A full inhibitor layer of ethanol (bound by EtOH → C2H5O* + H*, opening a bond of the surface) on amorphous Si3N4 with 4.3 NH2 and 4.3 NH per nm² (1.16 nm² cell, 1.7 molecules per nm²) was studied in r²SCAN+rVV10 (remark: one more molecule would fit; one patch of a glass that a learned potential made; sensitive to the site; the slab has a lower form; this layer may not form), where its mean length of the O-Si bonds to the surface equals 1.65 Å, its mean Bader charge of a molecule's largest adsorbed fragment equals -0.85 e and its change in the cell's dipole moment from the uninhibited surface (positive if its positive end points outward) equals 0.08 e Å.
the aqueous cleavage of the Si-O bond of SiF2-O in the ring SiF2O(SiH2O)2 (a cluster model of strained SiO2) by acid hydrolysis with H3O⁺ (3 additional explicit H₂O, etchant at 1 mol L⁻¹, associative reaction path) was studied in B3LYP-D4/C-PCM (remark: this method missed its lab check; probably too high, as the hydronium must stay beside the bond), where its Gibbs energy rise at 25 °C (between the two points that set ωB97M-V's barrier) equals 78.6 kJ/mol.
Within r2SCAN meta-GGA, a phosphorus-for-silicon substitution (PSi) in ZrSiO₄ (zirconium silicate) in I4₁/amd, no. 141 (ground-state configuration in each charge state) (remark: not checked against measurements) is found to have a lowest principal value of the elastic dipole (positive if it expands the crystal) (charge +1, Fermi level at the valence band top) of -5.7 eV, a middle principal value of the elastic dipole (positive if it expands the crystal) (charge +1, Fermi level at the valence band top) of -1.4 eV and a highest principal value of the elastic dipole (positive if it expands the crystal) (charge +1, Fermi level at the valence band top) of -1.4 eV.
Within dielectric-dependent r²SCAN hybrid on r²SCAN geometries, the 90° Shockley partial dislocation in AlAs (aluminum arsenide) in F4̄3m, no. 216 (Burgers vector 1/6⟨112⟩, line along ⟨110⟩, glide plane (111), core structure: glide set, with the single-period reconstruction, dipole array with cores 20 Å apart) (remark: the same calculation in HSE06 missed its lab check; the cell has little or no gap, so it may not be converged; an electronic state is unsure; bands overlap or are partly filled) is found to have a highest filled level above the bulk valence band (over both cores, with a bulk gap of 2.35 eV) of 1.04 eV and a lowest empty level above the bulk valence band (over both cores, with a bulk gap of 2.35 eV) of 1.15 eV.
Within PW6B95-D3(BJ)//ωB97X-D3(BJ), the gas-phase protolysis MoH2Cp2 + HCl → MoHCp2Cl + H2 (remark: the same calculation in ωB97M-V missed its lab check on activation energies) is found to have an activation enthalpy at 298 K (from separated reactants, singlet path) of 93.5 kJ/mol.
An Al atom (bonded to 2 C and Cl, and to N of the surface) of intact adsorbed AlMe2Cl on AlN(0001), with NH2 on three in four of the top Al atoms and NH3 on the rest (coverage 1.00 per nm²) was studied in HSE06 ΔSCF on r²SCAN+rVV10 geometries (remark: its lab check passed, but had no case like this; the slab has an unscreened polarization field; the slab's own field lowers the top's lines by roughly 0.55 eV against the substrate's), where its core-level Al 2p3/2 binding-energy shift (relative to the substrate's own line) equals -0.33 eV.
Within r²SCAN+rVV10//rev-vdW-DF2, the reaction Mo(CH2CCH2)Cp(CO)2* → MoCp(CO)2* + CH2CCH2* on Mo(321) (remark: this method puts whole depositions too far uphill) is found to have a reaction energy (each species adsorbed separately) of -0.78 eV.
gaseous Rh(NH2)2 (name: diamidorhodium) was studied in ωB97M-V//ωB97X-D3(BJ) (remark: not checked against measurements), where its vertical electron affinity equals 1.01 eV.
Within one-shot HSE06 on r²SCAN+rVV10 orbitals and geometries, a freestanding (100)-oriented ZrO₂ thin film 6 cation layers thick, cut from the ferroelectric orthorhombic Pca2_1 phase (c as the polar axis, uptake of 1 HCl per surface in a 26 Å² cell) (remark: not checked against measurements; sensitive to the arrangement of H; the k-mesh can miss a band edge) is found to have an ionisation energy (mean of both faces) of 8.50 eV, an electron affinity (mean of both faces) of 3.48 eV and a theoretical band gap (counting any surface states) of 5.02 eV.
Within r²SCAN+rVV10, an isolated HfO₂(011) slab of 5 cation layers cleaved from the bulk polar orthorhombic Pmn21 phase (indexed on a 3.4 × 5.1 × 3.8 Å cell, with 2 H2O taken up on each face per 43 Å² cell, faces named by its polarization as cut) (remark: not checked against measurements; the film left that phase as it relaxed, and what it became depends on the search) is found to have a mean bond length of O bound to 3 cations (at the polarization's positive face) of 2.12 Å, a mean Bader charge of O bound to 3 cations (at the polarization's positive face) of -1.32 e, a mean bond length of O bound to 4 cations (at the polarization's positive face) of 2.17 Å, a mean Bader charge of O bound to 4 cations (at the polarization's positive face) of -1.35 e, a mean bond length of OH bound to 1 cation (at the polarization's positive face) of 2.09 Å and a mean Bader charge of OH bound to 1 cation (at the polarization's positive face) of -0.69 e.
Within r²SCAN-D4//ωB97X-D3(BJ), dissociative electron attachment to gas-phase AlH₂(SiH₃) forming SiH₃⁻ and AlH₂ (remark: not checked against measurements) is found to have a thermochemical threshold energy at 0 K of 1.47 eV.
Within LAK on r²SCAN geometries, a Ga atom (neighbours O at 1.82, 1.82, 1.87 and 1.88 Å; nearest metal Zn at 3.04 Å; 3.81 Å from the defect) at an O vacancy (charge +1; the missing O was bonded to 1 In, 1 Ga and 2 Zn; nearest metals In at 1.6 Å, Zn at 2.3 Å, Zn at 2.5 Å, Ga at 2.7 Å and Zn at 3.5 Å) in amorphous multicomponent oxide with In, Ga and Zn cations in a mole ratio of 1:1:2 (remark: not checked against measurements; a learned potential made the glass; the isotropic part lacks core polarization; this form is never the stable one in HSE06) is found to have an isotropic ⁶⁹Ga hyperfine coupling of -29.0 MHz, a principal ⁶⁹Ga hyperfine value (smallest in size) of -28.4 MHz, a principal ⁶⁹Ga hyperfine value (middle in size) of -28.9 MHz and a principal ⁶⁹Ga hyperfine value (largest in size) of -29.7 MHz.
The reaction Al-O + HBr → Al-Br + H-O of one molecule with one Al-O bond in amorphous Al2O3 (at one 1.74 Å bond picked as typical, with the attacked Al bonded to 4 O, and the leaving O to 3 Al at angles of 114° and 116° to the bond) was studied in rev-vdW-DF2 on r²SCAN+rVV10 geometries (remark: not checked against measurements; a learned potential made the glass; other bonds change too; the search is unsure in glasses with a metal), where its energy of the molecule beside the bond before it reacts (relative to the free gas and the empty glass) equals 1.73 eV.
the ScBr₃ + AlCl₂ → AlBrCl₂ + ScBr₂ reaction with all species adsorbed on Al/Sc-terminated Al₃Sc(111) was studied in r²SCAN+rVV10//rev-vdW-DF2 (remark: this method puts whole depositions too far uphill), where its reaction energy (each species adsorbed separately) equals 0.90 eV.
Within r2SCAN meta-GGA, a gold-for-indium substitution (AuIn) in ZnInGaO₄ (indium gallium zinc oxide) in R3m, no. 160 (remark: the spin is unsure) is found to have a unpaired electrons (charge +2) of 0.0, a unpaired electrons (charge +1) of 1, a unpaired electrons (charge 0) of 0.0, a unpaired electrons (charge -1) of 1, a local moment on the Au atom (charge +1, in its PAW sphere) of 0.36 μB and a local moment on the Au atom (charge -1, in its PAW sphere) of 0.53 μB.
monoclinic ZrO₂ (space group P21/c) in which strontium substitutes for 6.25% of the cations, filling one by one consecutive cation layers normal to b of the polar phase, and 3.12% of the oxygen sites are left empty to compensate (Zr₃₀Sr₂O₆₂ supercell, zero stress) was studied in r²SCAN+rVV10 (remark: not checked against measurements), where its energy relative to the polar Pca21 phase equals -7.9 meV per formula unit.
the argon–barium neutral-atom pair in isolation (lowest electronic state found, relative to the separated-atom limit) was studied in scalar-relativistic Hartree-Fock (remark: not checked against measurements), where its interaction energy (0.6 Å apart) equals 1010.7 eV, its interaction energy (0.7 Å apart) equals 618.0 eV, its interaction energy (0.8 Å apart) equals 406.5 eV, its interaction energy (0.9 Å apart) equals 279.9 eV, its interaction energy (1 Å apart) equals 197.4 eV and its interaction energy (1.1 Å apart) equals 138.8 eV.
The reaction SiH3(NSi2H6) → SiH2(NSi2H6)* + H* on clean TiN(100) (1.16 nm² supercell) was studied in optB88-vdW//r²SCAN+rVV10 (remark: not checked against measurements), where its reaction energy (from the separated reactants to the adsorbed products) equals -0.92 eV.
the reaction MoO2Br2* + SiH3* → MoO2Br* + SiH3Br* on Si-terminated hexagonal MoSi2(10-11) was studied in harmonic transition-state theory on optB88-vdW//rev-vdW-DF2 (remark: the same calculation in rev-vdW-DF2 missed its lab check on barriers), where its log10 of the forward rate constant in s⁻¹ (200 °C, per site at unit coverages) equals -1.9, its log10 of the forward rate constant in s⁻¹ (300 °C, per site at unit coverages) equals 0.7, its log10 of the forward rate constant in s⁻¹ (400 °C, per site at unit coverages) equals 2.5 and its log10 of the backward rate constant in s⁻¹ (300 °C, per site at unit coverages) equals 3.5.
Within r²SCAN-D4/SMD//B3LYP-D4, HF₂⁻-mediated Si–N bond breaking in the Si(NH₂)₂(OH)-N(SiH₃)₂ cluster model of silicon nitride in water (3 additional explicit H₂O, etchant at 1 mol L⁻¹, associative reaction path) (remark: this method missed its lab check; in ωB97M-V/SMD it lies below a neighboring minimum, so is no barrier from that side) is found to have a Gibbs energy of the second transition state relative to the separated reactants (2 H transfers, 25 °C) of 8.1 kJ/mol.
Within scalar-relativistic ωB97M-V, an isolated pair of neutral C and Cd atoms (lowest electronic state found, relative to the separate atoms) (remark: not checked against measurements) is found to have an interaction energy (0.45 Å apart) of 822.5 eV, an interaction energy (0.5 Å apart) of 616.9 eV, an interaction energy (0.6 Å apart) of 346.9 eV, an interaction energy (0.7 Å apart) of 197.6 eV, an interaction energy (0.8 Å apart) of 116.6 eV and an interaction energy (0.9 Å apart) of 71.47 eV.
Within ωB97X-D3(BJ), gaseous AsHF (name: fluorohydridoarsenic) is found to have a Hirshfeld charge on the As atom of 0.24 e, a Hirshfeld charge on the H atom of -0.03 e, a Hirshfeld charge on the F atom of -0.21 e, a Hirshfeld spin population on the As atom of 0.90, a Hirshfeld spin population on the H atom of 0.03 and a Hirshfeld spin population on the F atom of 0.08.
The reaction C2H3O2* → C2H3O* + O* at a full inhibitor layer of acetic acid (bound by AcOH → C2H3O2* + ½ H2; 6.8 per nm²) on clean (0001) surface of cobalt (1.47 nm² supercell) was studied in RPBE//r²SCAN+rVV10 (remark: r2SCAN+rVV10 missed its lab check on layers' densities and losses; other bonds change too; the products may lie far above their lowest places), where its reaction energy (to the adsorbed products) equals 1.52 eV.
Within r2SCAN meta-GGA, Rh on Si's site in 3C-SiC in F-43m (remark: the spin is unsure) is found to have a unpaired electrons (charge +1) of 0.0 and a unpaired electrons (charge 0) of 1.
A silver-for-zinc substitution (AgZn) in wurtzite zinc oxide was studied in r2SCAN meta-GGA (remark: this charge state isn't settled), where its Bader charge of the Ag atom (defect charge +1) equals 0.88 e.
An In atom (bonded to 5 O; 3.52 Å from the defect) at interstitial H (charge -1; as a hydroxyl; nearest metals Ga at 2.5 Å, Ga at 2.6 Å, Zn at 2.6 Å, In at 2.8 Å and Ga at 2.8 Å) in amorphous multicomponent oxide with In, Ga and Zn cations in a mole ratio of 1:2:1 was studied in r2SCAN meta-GGA (remark: such values missed their lab check, which had only other elements; a learned potential made the glass; it may ionize in a larger cell; metals trap two of the electrons, and in HSE06 such forms are almost never as stable as charge +1), where its quadrupole coupling C_Q of ¹¹⁵In equals 270 MHz and its field-gradient asymmetry η equals 0.53.
bismuth on the nitrogen site in freestanding monolayer h-BN was studied in HSE06 hybrid DFT (remark: the conduction band edge is a weakly bound state; such values missed their lab check), where its transition level below conduction band (+1/0) equals 5.32 eV and its transition level below conduction band (0/-1) equals 0.25 eV.
An O atom (bonded to 3 In and 1 Ga; 3.52 Å from the defect) at interstitial H (charge -1; as H on metal; nearest metals In at 1.9 Å, In at 2.2 Å, In at 2.5 Å, In at 2.6 Å and Zn at 3.2 Å) in amorphous multicomponent oxide with In, Ga and Zn cations in a mole ratio of 4:1:1 was studied in r2SCAN meta-GGA (remark: not checked against measurements; a learned potential made the glass; usually not the lowest form at this charge; includes a lasting rearrangement of the glass; without the cell's charged background, about 0.2 eV higher per unit of positive charge; with the core hole its sign may differ), where its initial-state O 1s binding-energy shift (relative to its element's mean in the defect-free film) equals 0.77 eV and its initial-state O 1s binding-energy shift (relative to the same atom without the defect) equals 0.18 eV.
Within r2SCAN meta-GGA, O trapped at a vacancy of Ni in Ni3Al in Pm-3m (O next to 4 Ni) (remark: not checked against measurements; run without spin, though r2SCAN would give the crystal moments) is found to have a binding energy of interstitial O to the vacancy (positive if they attract, without zero-point energy) of 1.24 eV and a binding energy of interstitial O to the vacancy (positive if they attract, with zero-point energy) of 1.26 eV.
Within PBE0-D3(BJ)/SMD//B3LYP-D4, the silicon nitride wet-etch step in which aqueous H₃O⁺ breaks the Si-N bond of the model cluster Si(OH)₃-NH₂ by acid hydrolysis (2 additional explicit H₂O, etchant at 1 mol L⁻¹, associative reaction path) (remark: this method missed its lab check; ωB97M-V's Si-N barriers are far below those from measured etch rates) is found to have a Gibbs energy barrier at 25 °C (largest rise from the reactants or any minimum reached first) of 30.2 kJ/mol and a log10 of the Eyring rate per bond in s⁻¹ (25 °C, 1 mol/L of etchant) of 7.5.
Within PBEsol on rescaled r²SCAN geometries, a freestanding 0.42 nm (110) film of IrAl in Pm3̄m, no. 221 (number of atomic layers N = 2) is found to have a density of states at the Fermi level of 0.682 states/(eV atom).
Within HSE06 hybrid DFT, ZrO₂ in the tetragonal P42/nmc phase with 12.5% lanthanum and 12.5% niobium substitution on the cation sublattice (zero stress, one Zr₂₄La₄Nb₄O₆₄ special quasirandom structure (SQS)) (remark: not checked against measurements; the tetragonal cell is distorted, and is tetragonal only on average) is found to have a shortest edge of the pseudocubic cell of 5.156 Å, a middle edge of the pseudocubic cell of 5.166 Å and a longest edge of the pseudocubic cell of 5.250 Å.